First-principles data

When VPbNO$_{2}$ (P4/mmm) is calculated with CHGNet 0.3.0 (machine-learned potential), the elastic constant C44 is 72.12 GPa, the Poisson's ratio (Hill average) is 0.310, the longitudinal speed of sound in a polycrystal is 5.527 km/s, the transverse speed of sound in a polycrystal is 2.900 km/s and the elastic Debye temperature is 422.1 K.
We ran PET-OMat-S (machine-learned potential) on Mn5CoNi (R3m) and found that its elastic constant C44 is 76.86 GPa, its Poisson's ratio (Hill average) is 0.174, its longitudinal speed of sound in a polycrystal is 5.069 km/s, its transverse speed of sound in a polycrystal is 3.186 km/s and its elastic Debye temperature is 471.4 K.